Calculated properties

| compound | space group | case | functional | remark | result |
|---|---|---|---|---|---|
| Mo | Im3̄m | (100) cleavage with C occupying interstitial sites on the fracture plane, Γ_C = 2.52 nm⁻² (1 per 4 primitive 2D cells), cell charge q = 0, cleaved between atomic planes spaced by 1.58 Å | r2SCAN | r2SCAN probably overstates the clean faces' magnetism | traction at a rigid opening displacement of 0.25 Å 31.2 GPa; traction at a rigid opening displacement of 0.45 Å 39.1 GPa; traction at a rigid opening displacement of 0.58 Å 40.1 GPa; traction at a rigid opening displacement of 0.65 Å 39.8 GPa; traction at a rigid opening displacement of 0.9 Å 36.0 GPa; traction at a rigid opening displacement of 1.4 Å 25.4 GPa |
| Rh | Fm3̄m | (111) cleavage through a layer of substitutional Re on Rh sites, Γ_Re = 4.0 nm⁻² (1 per 4 primitive 2D cells), cell charge q = 0, cleaved between atomic planes spaced by 2.19 Å | r2SCAN | r2SCAN probably overstates the clean faces' magnetism | traction at a rigid opening displacement of 0.25 Å 31.9 GPa; traction at a rigid opening displacement of 0.45 Å 37.7 GPa; traction at a rigid opening displacement of 0.65 Å 35.7 GPa; traction at a rigid opening displacement of 0.9 Å 29.6 GPa; traction at a rigid opening displacement of 1.4 Å 16.5 GPa; traction at a rigid opening displacement of 2.2 Å 5.26 GPa |